| compound | case | theory | remark | result |
|---|---|---|---|---|
| (101)-oriented α-cristobalite SiO2 with a single-silanol surface concentration of 4.9 × 10¹⁴ cm⁻² | Sn atom (in C4H13N2OSn; bonded to O and 2 N, and to O of the surface) of the adsorbed product of the step O-Sn(NMe2)3* + H2O → O-Sn(NMe2)2(OH)* + HNMe2 (earlier: Sn(NMe2)4 binds at O-H and loses NMe2 as HNMe2), surface coverage 0.61 nm⁻² | r²SCAN ΔSCF on r²SCAN+rVV10 geometries | not checked against measurements; the product may have lower forms | core-level Sn 3d5/2 binding-energy shift (relative to Sn bonded to 4 N in gaseous Sn(NMe2)4) 1.33 eV; initial-state part of the Sn 3d5/2 shift (relative to Sn bonded to 4 N in gaseous Sn(NMe2)4) 1.63 eV; final-state (screening) part of the Sn 3d5/2 shift (relative to Sn bonded to 4 N in gaseous Sn(NMe2)4) -0.30 eV |
| adsorbate-free Ru (0001) facet | Sn atom (bonded to 4 N, and to 2 Ru of the surface) of intact adsorbed Sn(NMe2)4, surface coverage 0.99 nm⁻² | r²SCAN ΔSCF on r²SCAN+rVV10 geometries | not checked against measurements; partly dissociated, with a bond stretched by over 18%; at best metastable, as a reacted form is lower | core-level Sn 3d5/2 binding-energy shift (relative to Sn bonded to 4 N in gaseous Sn(NMe2)4, after adding the adsorbate-free surface's work function) -1.26 eV; initial-state part of the Sn 3d5/2 shift (relative to Sn bonded to 4 N in gaseous Sn(NMe2)4, after adding the adsorbate-free surface's work function) 1.12 eV; final-state (screening) part of the Sn 3d5/2 shift (relative to Sn bonded to 4 N in gaseous Sn(NMe2)4, after adding the adsorbate-free surface's work function) -2.38 eV |
| β-Si3N4(0001) (6.0 NH2/nm², 6.0 NH/nm²) | Sn atom (in C6H18N3Sn; bonded to 3 N, and to N of the surface) of the adsorbed product of the step N-H* + Sn(NMe2)4 → N-Sn(NMe2)3* + HNMe2, surface coverage 0.67 nm⁻² | r²SCAN ΔSCF on r²SCAN+rVV10 geometries | not checked against measurements; the product may have lower forms | core-level Sn 3d5/2 binding-energy shift (relative to Sn bonded to 4 N in gaseous Sn(NMe2)4) -0.86 eV; initial-state part of the Sn 3d5/2 shift (relative to Sn bonded to 4 N in gaseous Sn(NMe2)4) -0.04 eV; final-state (screening) part of the Sn 3d5/2 shift (relative to Sn bonded to 4 N in gaseous Sn(NMe2)4) -0.82 eV |